DFT results

crystal & case & functional & remark & mean electrostatic potential at the atomic positions in layer 2 referenced to that in layer 1 (bottom layer counted first) [mV] & interlayer charge transfer (electrons moving from layer 1 up to layer 2) [×10¹² cm⁻²] & mean electrostatic potential at the atomic positions in layer 3 referenced to that in layer 2 (bottom layer counted first) [mV] & interlayer charge transfer (electrons moving from layer 2 up to layer 3) [×10¹² cm⁻²] & mean electrostatic potential at the atomic positions in layer 4 referenced to that in layer 3 (bottom layer counted first) [mV] & interlayer charge transfer (electrons moving from layer 3 up to layer 4) [×10¹² cm⁻²] \\
\hline
AbA/CaC/AcA/CaC/AbA-stacked 5-layer MoS2 & anion positions in capital letters, lowest atomic plane first & r²SCAN+rVV10 & not checked against measurements & 62.0 & -1.79 & 0.0 & 0.03 & 0.0 & -0.03 \\